First-principles data

At the HSE06 on r²SCAN geometries level, an O atom (bonded to 2 Ga and 1 Zn; 3.70 Å from the defect) at interstitial H (charge -1; as H on metal; nearest metals Ga at 1.8 Å, Zn at 1.8 Å, Zn at 2.0 Å, Ga at 2.7 Å and In at 3.5 Å) in a-InGaZnO$_{4}$ cooled at a rate of 270 × 10¹² K/s (remark: such values missed their lab check; a learned potential made the glass; usually not the lowest form at this charge) shows a ¹⁷O quadrupolar coupling constant C_Q of 5.61 MHz.